compound & symmetry & observed & functional & result \\
\hline
BaPbO$_{2}$ & C2/c & - & DFT (r2SCAN) & mass per unit volume 7.81 g/cc; energy relative to competing phases 59 meV per atom; energy of cohesion 4.67 eV per atom \\
Hf3MnFe8 & R3m & - & DFT (r2SCAN) & mass per unit volume 10.24 g/cc; energy relative to competing phases -14 meV per atom; energy of cohesion 5.18 eV per atom; DOS(E$_{F}$) 0.37 per eV per atom \\
μ-Mo$_{6}$Fe$_{7}$ & - & - & DFT (r2SCAN) & mass per unit volume 9.29 g/cc; energy relative to competing phases 129 meV per atom; energy of cohesion 4.98 eV per atom; DOS(E$_{F}$) 0.95 per eV per atom \\
CuAsSe & Pbcn & density 5.5 g/cm³ (single crystal, measured density) & DFT (r2SCAN) & mass per unit volume 5.62 g/cc; energy relative to competing phases -30 meV per atom; energy of cohesion 3.27 eV per atom \\